{"formula": "VPtGa", "sg": "Cmcm", "case": "W_V, 1 in 8", "xc": "r²SCAN", "lattice constant a [Å]": 4.351, "b [Å]": 7.587, "lattice parameter c [Å]": 5.386, "average of the 14 shortest interatomic distances from the doping site [Å]": 2.834, "relative variation of the volume per atom [%]": 0.275}
{"formula": "In3AlAs2Sb2", "sg": "Amm2", "case": "neutral F interstitial, 32-atom cell, from the pure elements", "xc": "HSE", "remark": "doubtful: it includes the strain energy of another functional's geometry", "E_form [eV]": -2.87}
{"formula": "InGa6P3Sb4", "sg": "Cm", "case": "neutral V_P (site 1 of 3), 42-atom cell, from the pure elements", "xc": "vdW-DF-cx", "remark": "doubtful: it includes the strain energy of another functional's geometry", "E_form [eV]": 2.42}
{"formula": "Sc3InO2", "sg": "Pmmn", "xc": "HSE", "near-Fermi-level density of states (DOS, window half-width ≈ 0.4 eV) [states/eV per atom]": 0.240}